* lanthanum platinum antimonide (LaPt₃Sb) (space group I4mm), neutral point defect Sbᵢ, 25-atom supercell: r2SCAN meta-GGA electronic density of states near the Fermi level (within about 0.4 eV) 0.441 states/eV per atom
* titanium iron indium nitride (Ti₇FeIn₄N₄) (space group C2/m), closely spaced impurity pair: DFT (PBEsol) electronic density of states near the Fermi level (within about 0.4 eV) 0.589 states/eV per atom, spin polarization ratio near the Fermi energy 0.97 %, net spin magnetic moment per cell 5.107 μ_B, maximum atom-resolved spin moment 2.111 μ_B
* HfTi3Cu2 (space group P4mm), neutral Cu vacancy (13-fold site), 24-atom cell: r2SCAN+rVV10+SOC electronic density of states near the Fermi level (within about 0.4 eV) 0.693 states/eV per atom
* Mo-Al compound MoAl₅ (space group P6₃22): HISS electronic density of states near the Fermi level (within about 0.4 eV) 0.134 states/eV per atom